Simulation summary

According to r2SCAN+rVV10, Np2TlK3Se6 [C2/m] has a nearest-neighbour Np–Se distance of 2.68 Å, a nearest-neighbour K–Se distance of 3.16 Å and a nearest-neighbour Tl–Se distance of 3.18 Å.
According to r2SCAN+rVV10, AuYBaTeSe2 [Cmcm] (remark: elastically unstable) has an elastic stiffness constant C44 of -16.2 GPa, an elastic stiffness constant C55 of 22.0 GPa and an elastic stiffness constant C66 of 32.3 GPa.
According to r2SCAN+U, NiMnO2F2 [P2/c] has a rigidity modulus of 76.7 GPa, an E-modulus of 197 GPa, a Poisson's ratio σ of 0.29, a D_calc of 5.03 g/cm^3, a bulk modulus (K) of 153 GPa and a universal anisotropic index of 0.40.
According to r2SCAN, Nb5Ba5O14 [P2/m] has an average Bader volume of Ba of 21.7 Å^3, an average Bader volume of Nb of 11.9 Å^3 and an average Bader volume of O of 12.6 Å^3.
At the r2SCAN+rVV10 level, InEuNa2Sb2 [Pmc21] shows an average volume per atom of 30 Å³/atom.
At the r2SCAN level, InCoY2 [P4/mmm] shows an average volume per atom of 23 Å³/atom.
According to r2SCAN, MgEuGe [Pnma] has a 4p orbital population per Ge atom (occupied states) of 3.6 and an EF-referenced center of mass of the occupied Ge 4p partial DOS of -2.02 eV.
At the r2SCAN level, RhRuLa4 [C2/c] shows an average Bader volume of La of 30.4 Å^3, an average Bader volume of Ru of 32.4 Å^3 and an average Bader volume of Rh of 32.4 Å^3.
At the r2SCAN+rVV10 shifted to the HSE06 gap level, C12H6O2Br4 [C2] shows a n (E ∥ b, λ = 589 nm) of 1.71, a refractive index at 589 nm nearly normal to the ab plane of 2.05 and a n (λ = 589 nm, E at 6° to a) of 2.12.
According to r2SCAN, PaCeNa2S4 [P2/m] has a Ce 5d projected DOS at the Fermi level (states/eV per Ce atom) of 0.39, a Ce 4f projected DOS at the Fermi level (states/eV per Ce atom) of 0.23, a Pa 6d projected DOS at the Fermi level (states/eV per Pa atom) of 0.64, a Pa 5f projected DOS at the Fermi level (states/eV per Pa atom) of 1.00 and a S 3p projected DOS at the Fermi level (states/eV per S atom) of 0.044.
At the r2SCAN level, NiRh4 [Immm] shows a plasma frequency of 6.36 eV, a √⟨v_F²⟩ of 3.88 ×10⁵ m/s, a ρ·λ of 5.33 ×10⁻¹⁶ Ω m², a plasma frequency along the direction where it is lowest of 5.71 eV, a largest intraband plasma frequency of 7.14 eV and a ρλ along the most favorable axis of 4.34 ×10⁻¹⁶ Ω m².
At the r2SCAN level, Sc2RuPt [P4/mmm] shows an interband contribution to ε2 at 0.5 eV of 51, an interband contribution to ε2 at 0.75 eV of 59, an interband contribution to ε2 at 1 eV of 46, an interband contribution to ε2 at 1.25 eV of 28, an interband contribution to ε2 at 1.5 eV of 22 and an interband contribution to ε2 at 2 eV of 12.
According to r2SCAN+rVV10 shifted to the HSE06 gap, ZnBeTe2 [P-4m2] has a RI at 589 nm (polarization ⊥ c) of 2.87 and a nc(589 nm) of 2.89.
According to r2SCAN, Ga2RuCa2 [Immm] (remark: metallic, and in good metals electrons carry most of the heat) has a ratio of bulk modulus to shear modulus of 2.11, a longitudinal sound velocity of 4.34 km/s, a shear wave velocity of 2.34 km/s, an average sound velocity of 2.61 km/s, a Debye temperature θD of 277 K and a κph,min of 0.64 W/(m K).
At the r2SCAN level, GaZn2CuLa [Imm2] shows an ε1 at 633 nm of -5.9 and an imaginary part of the dielectric constant at a wavelength of 633 nm of 17.
According to HSE06, NiSCl [Pmmn] has a theoretical bandgap energy of 0.2 eV.
According to r2SCAN, Y6MnGe2S14 [P3] has a magnetic moment of 0.0 Bohr magnetons per atom.
At the r2SCAN level, Mn2SbAs [P-6m2] shows a logarithmic volume derivative of the magnetic moment of 0.78 and a bulk modulus (K) of 53.0 GPa.
According to r2SCAN, BeCaPH [P3m1] has a CBM effective mass of 0.55 m_0.
According to r2SCAN, Ga4V2Ca [I4/mmm] has a plasma frequency of 1.94 eV, a √⟨v_F²⟩ of 3.64 ×10⁵ m/s, a ρ·λ of 51.9 ×10⁻¹⁶ Ω m², a plasma frequency along the direction where it is lowest of 1.58 eV, a largest intraband plasma frequency of 2.51 eV and a ρλ along the most favorable axis of 31.5 ×10⁻¹⁶ Ω m².
According to r2SCAN, SnNbScC [P63mc] has a perceptual lightness L* of 77, an a* (CIELAB colour) of -2, a CIELAB b* (+ yellow, − blue) of 4 and a chroma C* of 5.
According to r2SCAN, Ga2Ba8Ge [C2/m] has a net magnetization of 0.047 T and a spin polarization at the Fermi level of 72 %.
At the r2SCAN level, Li4Mg2HgTl [P-4m2] shows an electronic density of states at the Fermi level N(EF) of 0.29 per eV per atom.
According to r2SCAN+rVV10, Ac4N2Te2Se [C2/m] has a hole effective mass at 3° from the a* axis of 0.33 m_0, a m* of holes at 3° from the c-axis of 1.0 m_0 and a b-axis hole mass mh,b of 4.3 m_0.